With r2SCAN, we obtain for Cu on a Ni site at the Σ7 (321)[-111] symmetric tilt grain boundary of CsCl-structured NiAl (substituting for Ni 0.6 Å from the boundary plane, one solute atom per 0.92 nm²) (remark: not checked against measurements) a segregation energy from a substitutional site in bulk NiAl (negative if bound) of -0.02 eV.